Br4 Mg1 Pb1 [P2/m, No. 10], free-standing 2D crystal, 2 ML by r2SCAN+rVV10 -> IP 6.85 eV
As2 Ga3 In1 P2 [Cm, No. 8], (010) surface plane, film 6.0 angstroms in thickness by DFT-r2SCAN -> IP 5.40 eV
Se10 Sn2 Ti2 Zr1 [C2/m, No. 12], free-standing 2D crystal, 1-layer-thick film by DFT-r2SCAN -> IP 5.87 eV
Al3 As1 Sb2 [I-4m2, No. 119], (100) surface plane, film 10.6 angstroms in thickness by HISS -> IP 5.54 eV
Ba2 Se8 Ti3 [C2/m, No. 12], (110) surface plane, film 19.8 angstroms in thickness by TASK -> IP 4.55 eV
Ge2 Sn1 [Imma, No. 74], (110) surface plane, slab thickness 11.9 Å, H-passivated by DFT-PBEsol -> IP 4.53 eV
Ca3 N2 [P-3m1, No. 164], (10-11) surface plane, film 8.9 angstroms in thickness by DFT (LDA) -> IP 2.58 eV
Ce1 K1 Se4 [P4/nbm, No. 125], (100) surface plane, film 6.3 angstroms in thickness by DFT-r2SCAN -> IP 4.36 eV
Br6 Hg1 Rb1 Sc1 [P312, No. 149], (11-20) surface plane, film 7.1 angstroms in thickness by DFT-r2SCAN -> IP 7.31 eV
I1 O1 Sc1 [C2/m, No. 12], free-standing 2D crystal, 2 ML by LAK -> IP 5.97 eV
ordered Mg0.5Zn0.5Te [Pna21, No. 33], (010) surface plane, film 8.9 angstroms in thickness by DFT-r2SCAN -> IP 5.89 eV
Cd3 Se1 Te4 Zn2 [I-4m2, No. 119], (100) surface plane, film 8.8 angstroms in thickness by BEEF-vdW -> IP 5.45 eV
K1 Sc1 Se1 Te1 [R3m, No. 160], (11-20) surface plane, film 8.2 angstroms in thickness by DFT-HSE06 -> IP 4.95 eV
Br6 Cr1 Li1 Rb2 [P-3m1, No. 164], (10-10) surface plane, film 6.3 angstroms in thickness by DFT (LDA) -> IP 5.19 eV
As1 O6 Pt1 Tl1 [P312, No. 149], (11-20) surface plane, film 10.2 angstroms in thickness by DFT-HSE06 -> IP 7.95 eV
Ga2 S1 Se2 [Cm, No. 8], (010) surface plane, film 5.6 angstroms in thickness by DFT (LDA) -> IP 5.84 eV
Br1 Mg1 Sb1 Se2 [C2/m, No. 12], (100) surface plane, film 13.0 angstroms in thickness by HISS+SOC -> IP 6.09 eV
ordered ZnSe0.2Te0.8 [I-4m2, No. 119], (100) surface plane, film 8.5 angstroms in thickness by DFT-PBEsol -> IP 5.20 eV
Ga1 In3 Se1 Te3, free-standing 2D crystal by DFT-HSE06 (remark: doubtful) -> IP 5.84 eV
Ag2 Sr1 Te2 [I4/mmm, No. 139], (100) surface plane, film 8.4 angstroms in thickness by DFT-PBEsol -> IP 3.88 eV
F3 In1 Tl1 [C2/m, No. 12], (110) surface plane, film 12.5 angstroms in thickness by DFT-HSE06 -> IP 6.39 eV
Cl6 Ir1 Mg1 Rb1 [P312, No. 149], (11-20) surface plane, film 9.4 angstroms in thickness by DFT-r2SCAN -> IP 6.46 eV
I6 Mg2 V1 [C2/m, No. 12], free-standing 2D crystal, 2 ML by r2SCAN+rVV10 -> IP 5.40 eV
CdHg3ZnTe5 [R3m], (11-20) surface, 4.5 Å film by DFT-HSE06 -> IP 5.60 eV
Ga4 O8 Si1 [C2/m, No. 12], (001) surface plane, film 15.1 angstroms in thickness by DFT-HSE06 -> IP 7.71 eV
Al2 In2 P1 Sb3 [Cm, No. 8], (010) surface plane, film 10.9 angstroms in thickness by DFT-HSE06 -> IP 5.28 eV
Au1 P1 Sr1 [P213, No. 198], (110) surface plane, film 9.3 angstroms in thickness by DFT-PBEsol -> IP 2.59 eV
K2 Na1 Nb1 O4 [I-4, No. 82], (100) surface plane, film 5.7 angstroms in thickness by DFT-r2SCAN -> IP 4.94 eV
F6 Ge1 Tl2 [Fm-3m, No. 225], (110) surface plane, film 9.0 angstroms in thickness by WC -> IP 7.77 eV
monazite-type PbSeO4, (001) surface plane, film 7.0 angstroms in thickness by DFT-PBEsol -> IP 7.49 eV
Cd2 Hg1 Se2 Te1 [Cm, No. 8], (010) surface plane, film 4.4 angstroms in thickness by DFT-r2SCAN -> IP 5.71 eV
ordered Hg0.5Zn0.5Se [Cm, No. 8], (010) surface plane, film 4.1 angstroms in thickness by r2SCAN+rVV10 -> IP 5.79 eV